FrCrSe₂, (11-20) film, about 8 Å thick (on the ordered crystal's own axes), with Na for the outermost Fr by PBEsol -> ⟨d_NN⟩ 2.657 Å, thickness between the outermost atoms 5.757 Å, minimum distance d_min from a substitution site to any atom in the rest of the slab 3.328 Å
BaHo₂PdO₅(101) surface (space group P4/mbm), 4.3 Å film by PBEsol -> ⟨d_NN⟩ 2.119 Å, slab thickness between the outermost nuclei 3.143 Å, shortest nearest-neighbor distance 1.957 Å
Ba₃Ge₄(100) surface (space group Immm), 10.6 Å film by r2SCAN -> ⟨d_NN⟩ 2.905 Å, slab thickness between the outermost nuclei 9.135 Å, shortest nearest-neighbor distance 2.441 Å
MgSc2N (space group P63/mmc), (10-10) surface, 8.3 Å film by r2SCAN -> ⟨d_NN⟩ 2.383 Å, slab thickness between the outermost nuclei 7.508 Å, shortest nearest-neighbor distance 2.111 Å
Ba3TcO6 (space group C2/m), (010) surface, 12.0 Å film by r2SCAN -> ⟨d_NN⟩ 2.117 Å, slab thickness between the outermost nuclei 11.23 Å, shortest nearest-neighbor distance 1.769 Å
D024 TiPt₃(0001) surface (space group P6₃/mmc), 15.7 Å film by r2SCAN -> ⟨d_NN⟩ 2.709 Å, slab thickness between the outermost nuclei 13.54 Å, shortest nearest-neighbor distance 2.648 Å
Y3Ge2Si2 (space group C2/m), (001) surface, 20.0 Å film by r2SCAN -> ⟨d_NN⟩ 2.636 Å, slab thickness between the outermost nuclei 18.27 Å, shortest nearest-neighbor distance 2.392 Å
RuPd₂NiGe₂(100) surface (space group P4₂/nmc), 3.7 Å film by r2SCAN -> ⟨d_NN⟩ 2.437 Å, slab thickness between the outermost nuclei 2.057 Å, shortest nearest-neighbor distance 2.389 Å
Sc₂Mn₂Ga₂C(010) surface (space group C2/m), 8.2 Å film by r2SCAN (remark: doubtful) -> ⟨d_NN⟩ 2.161 Å, slab thickness between the outermost nuclei 7.289 Å, shortest nearest-neighbor distance 1.852 Å
Sc₆Au₅Ga(010) surface (space group Cmmm), 7.1 Å film by r2SCAN -> ⟨d_NN⟩ 2.846 Å, slab thickness between the outermost nuclei 4.774 Å, shortest nearest-neighbor distance 2.762 Å
YRhBi₂(100) surface (space group P4/nmm), 4.5 Å film by r2SCAN -> ⟨d_NN⟩ 2.775 Å, slab thickness between the outermost nuclei 3.877 Å, shortest nearest-neighbor distance 2.627 Å
Mg₃Y₃PtPd₂(101̄0) surface (space group P6̄2m), 12.6 Å film by r2SCAN -> ⟨d_NN⟩ 2.808 Å, slab thickness between the outermost nuclei 11.23 Å, shortest nearest-neighbor distance 2.682 Å
Ti5NbZn6 (space group Immm), (001) surface, 5.9 Å film by PBEsol -> ⟨d_NN⟩ 2.704 Å, slab thickness between the outermost nuclei 3.924 Å, shortest nearest-neighbor distance 2.699 Å
Cd₂Zn₃S₂Se₃(112̄0) surface (space group R3m), 4.0 Å film by HSE06 -> ⟨d_NN⟩ 2.366 Å, slab thickness between the outermost nuclei 2.801 Å, shortest nearest-neighbor distance 2.256 Å
WSi₂C₃(010) surface (space group Imm2), 4.8 Å film by r2SCAN -> ⟨d_NN⟩ 1.817 Å, slab thickness between the outermost nuclei 3.370 Å, shortest nearest-neighbor distance 1.756 Å
Ti₂Co₂Al(100) surface (space group P4/mbm), 10.1 Å film by r2SCAN -> ⟨d_NN⟩ 2.436 Å, slab thickness between the outermost nuclei 8.894 Å, shortest nearest-neighbor distance 2.331 Å
dizinc stannate (Zn₂SnO₄) (space group Cmmm), (110) slab, 4.8 Å film by HSE06 -> ⟨d_NN⟩ 1.928 Å, slab thickness between the outermost nuclei 3.018 Å, shortest nearest-neighbor distance 1.891 Å
Sc₂Cu₂Bi(101) surface (space group P4/mbm), 8.4 Å film by r2SCAN -> ⟨d_NN⟩ 2.556 Å, slab thickness between the outermost nuclei 7.362 Å, shortest nearest-neighbor distance 2.382 Å
Hf3RhCu2, (110) film, about 9 Å thick ({110} on the underlying cubic axes), with Ag for the outermost Cu by PBEsol -> ⟨d_NN⟩ 2.705 Å, thickness between the outermost atoms 7.220 Å, minimum distance d_min from a substitution site to any atom in the rest of the slab 2.805 Å
plutonium diantimonide (PuSb₂) (space group Cmce), (110) slab, 4.3 Å film by PBEsol -> ⟨d_NN⟩ 2.958 Å, slab thickness between the outermost nuclei 2.706 Å, shortest nearest-neighbor distance 2.888 Å
Nowotny–Juza lithium zinc arsenide(110) surface, 16.6 Å film by HSE06 -> ⟨d_NN⟩ 2.538 Å, slab thickness between the outermost nuclei 14.99 Å, shortest nearest-neighbor distance 2.452 Å
rubidium difluoroiodate (RbIO₂F₂) (space group Pca2₁), (100) slab, 8.4 Å film by HSE06 -> ⟨d_NN⟩ 2.031 Å, slab thickness between the outermost nuclei 7.467 Å, shortest nearest-neighbor distance 1.759 Å
D022 MoNi₃(100) surface, 3.5 Å film by r2SCAN -> ⟨d_NN⟩ 2.402 Å, slab thickness between the outermost nuclei 1.789 Å, shortest nearest-neighbor distance 2.386 Å
Zr₄AuGaN₂(112̄0) surface (space group P6̄m2), 6.5 Å film by r2SCAN -> ⟨d_NN⟩ 2.287 Å, slab thickness between the outermost nuclei 5.187 Å, shortest nearest-neighbor distance 2.065 Å